With r2SCAN, we obtain for a (10-13) grain boundary in ruthenium where F occupies void 1 and O replaces the host atom at the compressed site a grain-boundary free volume of 1.22 angstrom and a specific resistance of 1.138 fΩ m².

Calculations on a Σ19(331) grain boundary in Cu with S at interstitial site 1 with r2SCAN yield a grain-boundary free volume of 1.21 angstrom and a specific resistance of 0.915 fΩ m².

With r2SCAN, we obtain for Ir Σ3(112) with P_i at GB site 2 a grain-boundary free volume of 0.786 angstrom and a specific resistance of 0.681 fΩ m².

Calculations on the Σ3(112) GB of Mo with O_i at site 1 and C_i at site 3 with r2SCAN yield a grain-boundary free volume of 0.929 angstrom and a specific resistance of 2.642 fΩ m².